Calculated properties

1. InGaZnO4 (amorphous, low density, 5.24 g/cm³), nearest metal to an H on metal at an O vacancy holding two H (charge +2): HSE06 ΔSCF on r²SCAN geometries (remark: not checked against measurements; a learned potential made the glass; without the cell's charged background, about 0.2 eV higher per unit of positive charge; some sites include a lasting rearrangement of the glass) site-averaged Ga 2p CLS (6 Ga sites, site BE minus mean Ga BE in the defect-free film) 0.33 eV, minimum Ga 2p core-level shift (CLS) across 6 Ga sites, referenced to the mean Ga binding energy in the defect-free film 0.16 eV, shift in Ga 2p core-electron binding energy (ΔCEBE) from the Ga average of the film without defects, maximum of 6 gallium sites 0.46 eV